Calculated properties

## amorphous InGaZnO<sub>4</sub> generated with a cooling rate of 3 K/ps, O atom (bonded to 3 Ga and 1 Zn; to 3 Ga without the defect; 3.98 Å from the defect) at interstitial H (charge -1; as a hydroxyl; nearest metals Ga at 2.4 Å, In at 2.5 Å, Zn at 2.6 Å, In at 2.6 Å and Ga at 3.5 Å)
DFT (r2SCAN) results
remark: such values missed their lab check; a learned potential made the glass; metals trap two of the electrons, and in HSE06 such forms are almost never as stable as charge +1; includes a lasting rearrangement of the glass
¹⁷O quadrupole coupling C_Q (eQV_zz/h): 2.88 MHz
EFG tensor asymmetry: 0.60